Computed values

## Σ55 (756)[11-2] symmetric tilt grain boundary in bcc W
r2SCAN + Landauer transport results
remark: this method missed its lab check; may not be converged
resistance–area product (RA): 1.30 fΩ m²
mean probability of electron backscattering at the interface: 52.3 %
areal Landauer conductance: 0.4015 ×10¹⁵ S/m²

## fcc Cu(111) / bcc Mo(110) junction, lowest-energy arrangement of 3 small cells, stack read upward, surface cells matched 10:8, imposed strain up to 0.9%, close-packed-row misorientation 6°, two-plane interfacial mixing by random swaps of ~50% of those planes' atoms
LAK + Landauer transport results
remark: the same calculation in r2SCAN missed its lab check on sharp joins of pure metals; the mixing is imposed, and needn't be stable
resistance–area product (RA): 1.24 fΩ m²
mean probability of electron backscattering at the interface: 57.9 %
areal Landauer conductance: 0.4680 ×10¹⁵ S/m²

## C54 TiSi2(001) / 15.4 O atoms per nm² / bcc Mo(110) junction, bottom → top, 4:11 surface cells, max. strain 2%, θ = 13° between close-packed rows of successive crystals, axes a < b < c
r2SCAN + Landauer transport results
remark: this method missed its lab check on sharp joins of pure metals; an idealized interface; a lower structure may exist
resistance–area product (RA): 7.96 fΩ m²
average electron backscattering probability at the interface for incidence from the lower TiSi2: 79.9 %
R̄ (incident from top Mo): 90.7 %
areal Landauer conductance: 0.1072 ×10¹⁵ S/m²

## Σ5 [001](210) symmetrical tilt boundary in face-centered cubic copper
LAK + Landauer transport results
remark: the same calculation in r2SCAN missed its lab check
resistance–area product (RA): 0.146 fΩ m²
mean probability of electron backscattering at the interface: 14.4 %
areal Landauer conductance: 0.9878 ×10¹⁵ S/m²